First-principles data

We ran r2SCAN on the (111) surface of vacancy-ordered double perovskite Rb2SnBr6 in Fm-3m (18.4 Å film) and found that its surface energy γ is 0.07 J/m2.
When the pyrite-type MgTe2(111) surface in Pa-3, no. 205 (4.1 Å film) is calculated with PBE, the avg. NN distance rNN is 2.741 angstrom, the film thickness measured between the outermost atomic centers is 2.143 angstrom and the minimum interatomic distance is 2.703 angstrom.
We ran PW91 on the (110) surface of IrCo2Ni in Pmmm (4.2 Å film) (remark: not the ground state) and found that its E_vac − EF is 4.82 eV.
When the TiTaSi4(110) surface in F222, no. 22 (4.1 Å film) is calculated with r2SCAN, the surface energy γ is 2.06 J/m2.
When Mg4Zn4Te7Se in Pm, no. 6 is calculated with PBE, the mean Se–neighbor distance (4 nearest neighbors) is 2.585 angstrom and the mean Te–neighbor distance (4 nearest neighbors) is 2.748 angstrom.
When Sc2Ge4TaNbO16 in C2, no. 5 is calculated with PBEsol, the energy of mixing ΔE_mix (reference states: ScGe2NbO8 and ScGe2TaO8, both in space group I-4) is 0.028 meV atom⁻¹.
We ran r²SCAN+rVV10 on a 2D sheet of WHfSe4 in Cm, no. 8 (2 layers) and found that its E_vac − EF is 5.83 eV.
We ran rev-vdW-DF2 on Cr3AlO4Cl4 in Amm2, no. 38 and found that its average electron effective mass is 1.58 mₑ.
When the ZrTi2N3(110) surface in I4/mmm, no. 139 (8.7 Å film) is calculated with PBEsol, the E_vac − EF is 2.52 eV.
We ran LDA on neutral hydrogen in an interstitial position (H_i) in Zr3TiN4 in Pmmm, no. 47 (32-atom cell) and found that its density of states N(E) averaged over approximately EF ± 0.4 eV is 0.353 states/eV per atom.
We ran r²SCAN+rVV10 on germanium replacing silicon (GeSi) (next to 2 Si, 3 Ti and 4 Zr) in ZrTiSi2 in Pmn2_1, no. 31 (1 in 16) (remark: doubtful: it includes the strain energy of another functional's geometry) and found that its substitution energy E_sub is 0.30 eV.
We ran LDA on manganese replacing indium (MnIn) in CuIn2S4 in I4_1/amd, no. 141 (1 in 8) (remark: doubtful) and found that its density of states N(E) averaged over approximately EF ± 0.4 eV is 0.431 states/eV per atom and its spin polarization near the Fermi level is 7.71 %.
When a neutral Al vacancy in NiAl2O4 in Fddd (28-atom cell) is calculated with HSE06, the total spin magnetic moment of the cell is 11 μ_B and the maximum local spin moment is 2.002 μ_B.
When the zinc-blende MgSe(110) surface in F-43m, no. 216 (8.4 Å film) is calculated with PBE, the surface energy γ is 0.44 J/m2.
We ran HSE06 on a 2D sheet of O1-NiO2 in P-3m1, no. 164 (2 layers) and found that its calculated minimum direct band gap is 2.820 eV.
We ran r2SCAN on the (010) surface of Hf4CN3 in C2/m (4.8 Å film) and found that its E_vac − EF is 3.50 eV.
We ran r2SCAN on the (110) surface of CaC2-I in I4/mmm (10.8 Å film) and found that its avg. NN distance rNN is 1.696 angstrom, its film thickness measured between the outermost atomic centers is 8.284 angstrom and its minimum interatomic distance is 1.254 angstrom.
When TiTaMoSi6 in P2 is calculated with PET-OMAD-S (machine-learned potential), the mean atomic volume is 13.8 A^3/atom.
We ran r2SCAN on bismuth replacing tin (BiSn) in Au2In3Sn in R3m, no. 160 (1 in 4) and found that its density of states N(E) averaged over approximately EF ± 0.4 eV is 0.344 states/eV per atom.
We ran LDA on NiAs-type CrSb in P6_3/mmc, no. 194 and found that its magnetic moment is 1.42 μ_B/atom.
We ran LDA on LiAgAu2 in F222 and found that its mean atomic volume is 15.5 A^3/atom.
We ran HSE06@PBE on the tetragonal AgGaS2(110) surface (4.0 Å film) and found that its calculated minimum direct band gap is 3.792 eV. As measured, bulk AgGaS2 (I-42d) has a band gap of 2.7 eV.
We ran PBEsol on the TiNbRu2(110) surface in Fm-3m, no. 225 (6.6 Å film) and found that its surface energy γ is 2.45 J/m2.
We ran PBEsol on olivine-type MgAl2S4 and found that its formation energy from the elements is -1.24 eV/atom.